Formula	Case	Functional	Remark	Weight of Pt-centered 6s orbitals in the vertical-ionization hole orbital [%]	Weight of Pt-centered 5d orbitals in the vertical-ionization hole orbital [%]	Weight of H-centered 1s orbitals in the vertical-ionization hole orbital [%]	r$_{rms}$ (ionized orbital, vertical ionization) [Å]
gaseous PtH	name: platinum monohydride	ωB97M-V//ωB97X-D3(BJ)	spin-contaminated	48	43	8	1.4